First-principles data

According to r²SCAN, Mg replacing Ru at the coincidence interface of RuAl(110) with O-terminated α-quartz SiO₂(0001) (substituting on the most compressed Ru site, one solute atom per 1.26 nm², matched at 10:6 surface cells, rotated by 0°, SiO₂ strained by 1.1% and -1%) (remark: not checked against measurements; an idealized interface, with no sites tried inside the SiO2; the partner has distorted; may not be fully relaxed; the host has moments that may be an artifact; the interface was relaxed in a higher electronic state) has a segregation energy from a substitutional site in bulk RuAl (negative if bound) of -0.05 eV.
According to HSE06, an O atom (bonded to 3 Al at 1.76 to 1.90 Å; 2.6 Å from the defect's centre; 3.0 Å into the amorphous Al2O3 from the interface) at interstitial H (charge -1; 3.1 Å into the amorphous Al2O3 from the interface) in a stack of amorphous ZrO2 on amorphous Al2O3 (remark: one small model of the interface; includes a wider rearrangement of the stack) has an intrinsic-atomic-orbital (IAO) charge of O (ground state) of -0.90 e.
At the PBEsol ΔSCF on r2SCAN+rVV10 geometries level, an N atom (bonded to 2 C and Hf; one of 2 alike) of intact adsorbed Hf(NMe2)4 on (0001)-oriented AlN with three-quarters of a monolayer of fluorine atoms, referenced to the topmost aluminum layer (θ = 1.00 nm⁻²) (remark: its lab check passed, but had no case like this; the slab has an unscreened polarization field; partly dissociated, with a bond stretched by over 18%; the slab's own field lowers the top's lines by roughly 0.55 eV against the substrate's; a bond of the surface opens) shows a core-level N 1s binding energy (from the vacuum level of the adsorbate-free surface, calibrated to one measured line) of 403.67 eV and a core-level N 1s binding-energy shift (relative to the substrate's own line) of 0.20 eV.
According to HSE06, the point defect Coᵢ in zinc blende GaAs (charge +1, spin 1, about Td symmetry, nucleus: Co with 4 Ga at 2.57 Å and 6 As at 2.83 Å, part of the defect and with the most spin) (remark: not checked against measurements) has a quadrupole coupling eQVzz/h of ⁵⁹Co of 0.00 MHz.
At the r²SCAN level, an O vacancy with added 2 H near the interface of orthorhombic Hf0.5Zr0.5O2(100) on amorphous SiO2 (5.7 Å into the amorphous SiO2 from interface 1) (remark: one site in one model; includes a wider rearrangement of the stack; not checked against measurements) shows a passivation reaction energy (negative if exothermic) exchanging atoms with H2 molecules (Fermi level at mid-gap of orthorhombic Hf0.5Zr0.5O2) of -1.81 eV.
According to BEEF-vdW on rev-vdW-DF2 geometries, an ordered monolayer of the carboxylic acid C7H6O2 (R-COOH → RCOO* + H*, R = phenyl, H* on a surface anion) on bare tetragonal SrTiO3(001), SrO-ended (3.3 molecules/nm², 1 per cell) (remark: not checked against measurements) has a reaction energy per molecule (from the uncoated surface and the gas, negative if favourable) of -2.24 eV.
At the HSE06 on r2SCAN geometries level, a Zn atom (bonded to 4 O; 3.78 Å from the defect) at interstitial H (charge -1; as a hydroxyl; nearest metals Zn at 2.4 Å, Zn at 2.4 Å, In at 2.6 Å, Zn at 2.7 Å and In at 2.9 Å) in amorphous In-Zn-O with In:Zn = 1:5 (remark: such values missed their lab check; a learned potential made the glass; it may ionize in a larger cell; metals trap two of the electrons, and in HSE06 such forms are almost never as stable as charge +1) shows a quadrupole coupling C_Q of ⁶⁷Zn of 12.6 MHz.
At the PBEsol level, the A-type step on the (111) surface of Ni (space group Fm3̄m) (vicinal model: unreconstructed (557), single-height steps, terrace width = 12.0 Å) (remark: the same calculation in r2SCAN+rVV10 missed its lab check) shows a step formation energy per period of 443 meV and a step formation energy per length of 180.9 meV/Å.
At the PBEsol on r2SCAN+rVV10 geometries level, a shorted capacitor of polar (Pca21) Hf0.5Zr0.5O2 (001) between Cu(111) electrodes (8 cation planes thick, ordered alloy, fcc Cu strained to fit the film, abrupt single-domain model, polarization counted from cubic fluorite, polarized from bottom to top, with one O moved from the film's outermost layer into the electrode at the top interface, one per 79 Å², neutral cell) (remark: the same calculation in r2SCAN+rVV10 missed its lab check) shows an energy to move that O into the electrode of 3.70 eV.
According to HSE06, the point defect Sb_Y in bixbyite Y₂O₃ (Y site, CN = 6 (O), d_avg = 2.28 Å, M = 1 μB (q = -1), 0 μB (q = -2)) (remark: one charge is never the lowest (negative U); such barriers missed their lab check, and real ones can be far lower) has a classical capture barrier from the configuration-coordinate curves (electron capture at charge -1) of 0.01 eV and a Marcus capture barrier (electron capture at charge -1) of 0.02 eV.
At the ωB97X-D3(BJ) level, the activated complex in the gas-phase protolytic reaction Al(CH₃)₂Cl + CH₃C(O)OH → Al(CH₃C(O)O)(CH₃)₂ + HCl (S = 0 pathway) shows a H-Cl distance (forming bond) of 1.31 Å and a H-Cl Mayer bond order (forming bond) of 0.89.
According to HISS, O vacancy with 2 added F atoms near the amorphous HfO₂/amorphous SiO₂ interface (2.0 angstroms inside the HfO₂ (amorphous) from interface 1) (remark: one site in one model; not checked against measurements) has a binding energy (positive if bound) relative to 2 free F atoms (charge 0 before and after) of 12.35 eV and a binding energy (positive if bound) relative to 2 free F atoms (Fermi level at the CBM of amorphous HfO2) of 10.53 eV.
According to r²SCAN, an O atom (bonded to 1 Ga and 2 Zn; 1.85 Å from the defect) at interstitial H (charge +1; as a hydroxyl; nearest metals Zn at 2.2 Å, Zn at 2.4 Å, In at 2.6 Å, Zn at 2.6 Å and Ga at 2.9 Å) in amorphous In-Ga-Zn oxide (In:Ga:Zn = 1:3:2) (remark: such values missed their lab check; a learned potential made the glass) has a quadrupole coupling C_Q of ¹⁷O of 5.68 MHz and a field-gradient asymmetry η of 0.13.
At the r2SCAN on r2SCAN+rVV10 geometries level, a C atom (in CO; bonded to O, and to Si and Ge of the surface) of reacted CO (inserted into a surface Ge-Si bond) on Si₀.₅Ge₀.₅(100) with every Si–Ge dimer saturated by OH (on Si) and H (on Ge), adjacent dimers in a row oppositely oriented (θ = 0.82 nm⁻²) (remark: one random arrangement of the alloy; other products may be lower) shows a Bader charge of C (ground state) of 0.11 e.
At the r2SCAN+rVV10 level, a surface Zr atom (bonded to 6 O, and to C of the adsorbate; 0.8 Å below the adsorbate-free surface's top heavy atom) beside intact adsorbed InMe3 on bare monoclinic-phase ZrO₂ (1̄11) substrate (θ = 0.75 nm⁻²) shows a shortest bond length Zr-O of 2.05 Å, a longest bond length Zr-O of 2.28 Å and a bond length Zr-C (to the adsorbate) of 2.76 Å.
According to optB88-vdW//rev-vdW-DF2, the reaction Pt(CH3)3(Cp)* + H* → Pt(CH3)3* + CpH* on Si-terminated PtSi(011) (axes b < a < c) precovered with 2.5 H per nm² (slab cell with a surface area of 1.58 nm²) (remark: the same calculation in rev-vdW-DF2 missed its lab check on clean surfaces' barriers; the path may rise further; only an estimate, as no saddle converged) has an activation barrier from the separately adsorbed reactants of 1.29 eV.
At the HSE06 level, a substitutional Au dopant adjacent to a vanadium interstitial in diamond cubic Si (spin magnetic moments of 2 and 3 μB in charge states 0 and -1, respectively) (remark: other motions may carry the capture; such barriers missed their lab check, and real ones can be far lower) shows a Marcus capture barrier (hole capture at charge -1) of 0.92 eV.
At the PBEsol ΔSCF on r2SCAN+rVV10 geometries level, an F atom (in F5Mo; bonded to Mo, and to Sn of the surface) of reacted MoF6 (split into F5Mo (on O and Sn) and F (on Sn)) on bare rutile SnO2(110) (coverage 0.78 per nm²) (remark: its lab check passed, but had no case like this; other products may be lower; less sure, as electrons probably drifted into a level that the hole pulls down) shows a core-level F 1s binding energy (from the vacuum level of the adsorbate-free surface, calibrated to one measured line) of 691.77 eV.
According to RPBE on r2SCAN geometries, Ge impurity in zirconium nitride ZrN (space group Fm3̄m) (Δμi ≤ 0 and vacancy E_f ≥ 0 as the only bounds on the rich limits, no limits from other compounds) (remark: not checked against measurements) has an equilibrium activation energy of diffusion as an interstitial, from its most stable site (Zr-rich) of 8.03 eV and an equilibrium activation energy of diffusion as an interstitial, from its most stable site (N-rich) of 8.14 eV.
According to ωB97X-D3(BJ), the transition state of the gas-phase protolysis Ti(NH2)2CpCl + NH3 → Ti(NH2)3Cp + HCl (S = 0 pathway) has a Ti-Cl distance (breaking bond) of 4.33 Å, a Ti-Cl Mayer bond order (breaking bond) of 0.00, a H-N distance (breaking bond) of 3.77 Å, a H-N Mayer bond order (breaking bond) of 0.00, a Ti-N distance (forming bond) of 1.91 Å and a Ti-N Mayer bond order (forming bond) of 1.14.
At the HSE06 at r2SCAN's lattice level, the B_Ga-Vac_N complex in wurtzite GaN (space group P6₃mc) (charge +3, Cs symmetry, local vibrational mode: the 2nd highest of 9) shows a harmonic wavenumber of 944 cm-1.
At the PBEsol on r2SCAN+rVV10 geometries level, a (001) TiO₂/GeO₂ SL (anatase) (I4̄m2 phase, stress-free 5/1 cation-layer sequence, a ≤ b along the ideal anatase cell axes) (remark: this method missed its lab check) shows an optical permittivity along a of 6.36, an optical permittivity along b of 6.36 and an optical permittivity along c of 5.96.
At the r²SCAN level, the point defect Sᵢ in titanium aluminum nitride TiAlN₂ (space group I4₁/amd) (non-ground-state site, S occupying an N site and displacing that N, CN 3 Al / 3 Ti / 3 N, host N off lattice sites, d = 0.07 Å to nearest ideal N site) shows a shortest S-Al distance of 2.23 Å, a shortest S-Ti distance of 2.26 Å and a shortest S-N distance of 2.79 Å.
According to harmonic transition-state theory on rev-vdW-DF2, the surface reaction CH₃CH₂CH₃_ads → CH₃CH₂CH₂_ads + H_ads on Ti₅Si₃(0001), Si/Ti termination (remark: this method missed its lab check on barriers; the program warned about an electronic state) has a log10 of the forward rate constant in s⁻¹ (200 °C) of 10.4, a log10 of the forward rate constant in s⁻¹ (300 °C) of 10.7, a log10 of the forward rate constant in s⁻¹ (400 °C) of 11.0, a log10 of the backward rate constant in s⁻¹ (300 °C, per site at unit coverages) of -5.8 and a log10 of the reaction probability per collision from the gas (300 °C) of -1.7.